Within hybrid DFT (HSE06), a nearest-neighbor V_La–V_O pair in A-type lanthanum(III) oxide (charge -2, spin 1/2, on the O site with 4 La at a mean 2.39 Å, about Cs symmetry, nucleus: La with 7 O at 2.37 to 2.73 Å, 6.17 Å from the atom with the most spin) (remark: the isotropic part lacks core polarization) is found to have a lanthanum-139 principal hyperfine constant closest to zero of 18.0 MHz, an intermediate-magnitude principal value of the ¹³⁹La hyperfine tensor of 18.3 MHz and a largest-magnitude principal value of the HFC tensor A(¹³⁹La) of 24.1 MHz.